{"formula": "near-interface V_O–Cl complex for HfO2/SiO2 on Si(001)", "case": "a-SiO2 region, 0.1 Å from interface 1 (top face of Si(001) facing SiO2)", "xc": "DFT-r2SCAN", "remark": "one site in one model; shallow levels aren't counted; the passivant doesn't stay bonded at the defect; its depth differs with its charge", "stable charge across the gap of Si [e]": -1}
{"formula": "vacant Si site near the boundary between HfO2 and a Si(001) substrate", "case": "Si side of interface 1 (upper Si(001) face adjoining HfO2), depth 1.7 Å, site with 4 Si neighbors", "xc": "DFT-r2SCAN", "remark": "one site in one model; shallow levels aren't counted; the defect moves or rebonds away from this site; includes a wider rearrangement of the stack", "stable charge across the gap of Si [e]": 0.00}
{"formula": "interstitial O near the interface of nitrided SiO2 on Si(110)", "case": "1.9 Å into the Si from interface 1, bonded to 2 Si at charge 0", "xc": "HISS", "remark": "one site in one model; shallow levels aren't counted", "stable charge across the gap of Si [e]": 0.00}
{"formula": "complex of added F and an N dangling bond (two Si nearest neighbors) in the vicinity of the Si3N4/Si(001) interface", "case": "within non-crystalline Si3N4, 4.4 Å from interface no. 1", "xc": "DFT-HSE06", "remark": "one site in one model; shallow levels aren't counted; a lower structure may be missing", "stable charge across the gap of Si [e]": 0.00}
{"formula": "V_O–2F complex near the Si4O5N2/Si(001) interface", "case": "within non-crystalline Si4O5N2, 4.7 Å from interface no. 1", "xc": "DFT-HSE06", "remark": "one site in one model; shallow levels aren't counted; its depth differs with its charge", "stable charge across the gap of Si [e]": 0.00}
{"formula": "a Si dangling bond (backed by three Si) with N in place of the Si near the interface of Si2N2O on Si(001)", "case": "1.0 Å into the Si from interface 2", "xc": "DFT-r2SCAN", "remark": "one site in one model; shallow levels aren't counted", "stable charge across the gap of Si [e]": 0.00}
{"formula": "interstitial O near the interface of Hf0.5Zr0.5O2/SiO2 on Si(001)", "case": "1.7 Å into the amorphous Hf0.5Zr0.5O2 from interface 2, the first interface of SiO2 with Hf0.5Zr0.5O2, bonded to 1 Si + 1 Zr at charge -2", "xc": "TASK", "remark": "one site in one model; shallow levels aren't counted; the defect moves or rebonds away from this site", "stable charge across the gap of Si [e]": -2}